DFT results

We ran DFT (PBEsol) on MgZn3SSe3 (P3m1) and found that its atomic volume is 22.5 Å^3/atom.